Simulation summary

| Crystal | Case | Functional | Remark | Result |
|---|---|---|---|---|
| bare (10-10) face of beta-Si3N4 | Si atom (in SiH3; bonded to 3 H, and to N of the surface) of reacted SiH4 (split into SiH3 (on N) and H (on Si)), coverage 0.76 per nm² | r2SCAN+rVV10 | other products may be lower | d_Si-H 1.48 Å; Si–N bond length to the surface 1.75 Å; vertical offset Δz from the highest non-H atom of the pre-adsorption surface 1.7 Å |
| bare (100) face of MgO | Si atom (bonded to H and 3 Cl, and to O of the surface) of intact adsorbed SiHCl3, coverage 0.71 per nm² | r2SCAN+rVV10 | a bond of the surface opens | d_Si-H 1.47 Å; smallest bond length d(Si–Cl) 2.11 Å; largest bonded Si–Cl distance 2.29 Å; Si–O bond length to the surface 1.66 Å; vertical offset Δz from the highest non-H atom of the pre-adsorption surface 2.3 Å |
| hydrogen-passivated Si0.5Ge0.5(100)-2×1 surface (one H on each dimer atom) | Si atom (in C4H13N2Si; bonded to H and 2 N, and to Si of the surface) of the adsorbed product of the step Si-H* + SiH(NMe2)3 → Si-SiH(NMe2)2* + HNMe2, coverage 0.82 per nm² | r2SCAN+rVV10 | one random arrangement of the alloy; the product may have lower forms | d_Si-H 1.48 Å; d_Si-N 1.72 Å; Si–Si bond length to the surface 2.35 Å; vertical offset Δz from the highest non-H atom of the pre-adsorption surface 2.3 Å |